Simulation summary

According to r²SCAN+rVV10, lutetium-doped wurtzite Al0.75Sc0.25N (2.08% of cation sites) (stress-free, one quasi-random Al35Sc12LuN48 cell) has a mean net Bader charge of Al of 2.49 e, a mean net Bader charge of Sc of 1.88 e, a mean net Bader charge of Lu of 1.91 e and a mean net Bader charge of N of -2.33 e.
At the r²SCAN+rVV10 level, Al-substituted Pbca Hf0.5Zr0.5O2 (antipolar orthorhombic), Al/(all cations) = 6.25%, compensating O vacancy site fraction = 1.56% (clamped to the polar phase's (001) plane at -2% biaxial strain, in its own lowest orientation, one quasi-random Hf15Zr15Al2O63 cell) shows a mean net Bader charge of Al of 2.59 e, a mean net Bader charge of Hf of 2.73 e, a mean net Bader charge of Zr of 2.68 e and a mean net Bader charge of O of -1.37 e.
According to r²SCAN+rVV10, Li+V co-substituted rocksalt AlN (cation-site fractions: 4.17% Li, 4.17% V) (stress-free, one quasi-random Al44Li2V2N48 cell) has a mean net Bader charge of Al of 2.54 e, a mean net Bader charge of V of 2.06 e, a mean net Bader charge of Li of 0.88 e and a mean net Bader charge of N of -2.45 e.
At the r²SCAN+rVV10 level, indium-doped wurtzite Al0.83Sc0.17N (2.08% of cation sites) (stress-free, one quasi-random Al39Sc8InN48 cell) shows a mean net Bader charge of Al of 2.50 e, a mean net Bader charge of In of 1.52 e, a mean net Bader charge of Sc of 1.88 e and a mean net Bader charge of N of -2.37 e.
According to r²SCAN+rVV10, layered hexagonal AlN doped with 8.33 cat% Sc, held flat (clamped to the wurtzite phase's (0001) plane at 0% biaxial strain, one quasi-random Al44Sc4N48 cell) has a mean net Bader charge of Al of 2.53 e, a mean net Bader charge of Sc of 1.85 e and a mean net Bader charge of N of -2.47 e.
At the r²SCAN+rVV10 level, tetragonal (P42/nmc) HfO2 with Al on 12.5% of the cation sites and compensating vacancies on 3.12% of the O sites, with the dopants clustered on neighbouring sites (stress-free, Hf28Al4O62 cell) (remark: the tetragonal cell is distorted, and is tetragonal only on average) shows a mean net Bader charge of Al of 2.58 e, a mean net Bader charge of Hf of 2.73 e and a mean net Bader charge of O of -1.40 e.
According to r²SCAN+rVV10, layered hexagonal Al0.75Sc0.25N doped with 8.33 cat% Y, held flat (clamped to the wurtzite phase's (0001) plane at 0% biaxial strain, one quasi-random Al32Sc12Y4N48 cell) has a mean net Bader charge of Al of 2.51 e, a mean net Bader charge of Y of 1.92 e, a mean net Bader charge of Sc of 1.85 e and a mean net Bader charge of N of -2.30 e.
According to r²SCAN+rVV10, gadolinium-doped wurtzite Al0.75Sc0.25N (4.17% of cation sites) (stress-free, one quasi-random Al34Sc12Gd2N48 cell) has a mean net Bader charge of Al of 2.49 e, a mean net Bader charge of Sc of 1.89 e, a mean net Bader charge of Gd of 1.86 e and a mean net Bader charge of N of -2.31 e.
According to r²SCAN+rVV10, polar orthorhombic Hf0.5Zr0.5O2 (space group 29) with cation-site Al at 12.5% and compensating O vacancies on 3.12% of the O sublattice ((001) film at 0% biaxial strain, one quasi-random Hf14Zr14Al4O62 cell) (remark: a more distorted form of the stress-free polar phase is lower) has a mean net Bader charge of Al of 2.59 e, a mean net Bader charge of Hf of 2.72 e, a mean net Bader charge of Zr of 2.68 e and a mean net Bader charge of O of -1.39 e.
According to r²SCAN+rVV10, wurtzite AlN with Be on 4.17% of the cation sites and Ge on 4.17% of the cation sites (stress-free, one quasi-random Al44Be2Ge2N48 cell) has a mean net Bader charge of Al of 2.50 e, a mean net Bader charge of Be of 1.73 e, a mean net Bader charge of Ge of 2.07 e and a mean net Bader charge of N of -2.45 e.
According to r²SCAN+rVV10, wurtzite AlN co-doped with Ca (33.3% of cation sites) and V (16.7% of cation sites) (stress-free, one quasi-random Al24Ca16V8N48 cell) has a mean net Bader charge of Al of 2.47 e, a mean net Bader charge of V of 1.94 e, a mean net Bader charge of Ca of 1.44 e and a mean net Bader charge of N of -2.04 e.
At the r²SCAN+rVV10 level, antipolar orthorhombic (Pbca) HfO2 with Al on 6.25% of the cation sites and compensating vacancies on 1.56% of the O sites (clamped to the polar phase's (111) plane at +3% biaxial strain, in its own lowest orientation, one quasi-random Hf30Al2O63 cell) shows a mean net Bader charge of Al of 2.59 e, a mean net Bader charge of Hf of 2.73 e and a mean net Bader charge of O of -1.38 e.